DFT results

Crystal, Symmetry, Case, Method, Remark, Result
bare (100)-oriented copper surface, -, "surface Cu atom (bonded to 8 Cu, and to 2 C of the adsorbate; level with the adsorbate-free surface's top heavy atom; one of 2 alike) beside intact adsorbed aniline, adsorption density 0.99 nm⁻²", r²SCAN on r²SCAN+rVV10 geometries, -, "Bader charge on Cu in the ground state 0.10 e; net Bader charge of the core-ionized copper atom, core-hole charge included 0.58 e; range of initial-state Cu 2p3/2 core-level shifts among like atoms (max − min) 0.12 eV"
tantalum nitride, P-6m2, "(10-10) cleavage through a layer of substitutional Cu on Ta sites, WC-type structure, 2.95 Cu per nm² or 1 per 4 primitive cells of the plane, neutral cell, cut between atomic planes 1.70 Å apart, with N outermost on one side and Ta on the other, with Cu in the crystal before cleaving", r²SCAN, r2SCAN probably overstates the clean faces' magnetism, QTAIM atomic charge q(Cu) 0.48 e; shortest Cu-N interatomic distance 2.323 Å; elongation along the sheet normal 0.01 Å
monoclinic HfO2, P21/c, "Al on Hf's site next to interstitial Cu, charge -2, atom: Cu with 3 O at 1.93 to 2.51 Å, 1 Al at 2.56 Å and 3 Hf at 2.56 to 2.75 Å, part of the defect", r²SCAN, -, ground-state Bader charge of Cu -0.03 e
an extra Cu atom in amorphous Ga2O3, -, "charge +1, mean over cells", r²SCAN, a learned potential made the glass, atoms-in-molecules charge of Cu at the migration TS 0.67 e; total magnetic moment at the transition state of migration 0.0 μB; nearest-neighbor distance of Cu at the transition state of migration 1.98 Å; saddle-point strain energy of the amorphous network during migration 1.14 eV
clean Cu2O(111), -, "surface Cu atom (bonded to O, and to C of the adsorbate; 0.5 Å below the adsorbate-free surface's top heavy atom) beside intact adsorbed hexafluoroacetylacetone (enol), adsorption density 0.81 nm⁻²", r²SCAN on r²SCAN+rVV10 geometries, "another termination may be more stable; the surface is metastable, as it has a lower form; includes a rearrangement of the slab; at best metastable, as a reacted form is lower", "Bader charge on Cu in the ground state 0.46 e; net Bader charge of the core-ionized copper atom, core-hole charge included 1.01 e"
iridium monosilicide, Pnma, "vacancy-mediated copper diffusion, Ir-substitutional, in a pair with V_Ir, axes chosen so that c > a > b", r²SCAN, -, Bader charge of Cu in the lowest-energy configuration 0.10 e; magnetic moment of Cu in the lowest-energy state 0 μB; relaxation volume Ω_rel of the lowest-energy state -5.0 Å^3; minimum Cu-Si distance in the ground state 2.43 Å; minimum Cu-Ir distance in the ground state 2.72 Å